First-principles data

compound & space group & case & functional & result \\
\hline
monoclinic AuFeSb$_{4}$ & P2$_{1}$/c & - & DFT (PBEsol) & lattice parameter a 6.393 angstrom; b lattice parameter 6.405 angstrom; length of lattice vector c 6.449 angstrom; mass density 9.318 g/cm^3; average nearest-neighbor distance ⟨d$_{NN}$⟩ 2.531 angstrom; angle between the a and c axes of the conventional cell 92.94 degrees \\
monoclinic In$_{2}$Pd$_{7}$Ba$_{3}$ & C2/m & - & DFT (r2SCAN) & lattice parameter a 10.14 angstrom; b lattice parameter 5.853 angstrom; length of lattice vector c 9.473 angstrom; mass density 8.759 g/cm^3; average nearest-neighbor distance ⟨d$_{NN}$⟩ 2.875 angstrom; angle between the a and c axes of the conventional cell 110.8 degrees \\
orthorhombic Hf$_{3}$P & Cmcm & neutral P-site vacancy (V$_{P}$), 24-atom simulation cell, Hf-rich chemical potentials & PET-OMat-S (machine-learned potential) & formation energy 1.21 eV \\
rhombohedral AlGa$_{4}$N$_{2}$P$_{3}$ & R3m & - & DFT (r2SCAN) & heat of formation -0.38 eV atom⁻¹ \\
monoclinic Bi$_{2}$AgS$_{3}$F & P2$_{1}$/m & - & r2SCAN+D4 & electron effective mass m* 0.49 m₀ \\
SrMg3SnN4 & Cm & neutral N vacancy (site 3 of 4), 27-atom cell & hybrid DFT (HSE06) & calculated largest energy gap near the Fermi level 1.416 eV; calculated highest occupied to lowest unoccupied eigenvalue gap 0.000 eV \\
orthorhombic Zn$_{2}$MgS$_{2}$Se & Imm2 & (1 0 0)-oriented surface, thickness t = 5.8 Å & rev-vdW-DF2 & ionization energy 5.96 eV \\
Mo2Ni & I4/mcm & - & DFT (r2SCAN) & lattice parameter a 5.922 angstrom; length of lattice vector c 4.781 angstrom; mass density 9.927 g/cm^3; average nearest-neighbor distance ⟨d$_{NN}$⟩ 2.485 angstrom; shortest nearest-neighbor distance 2.391 angstrom \\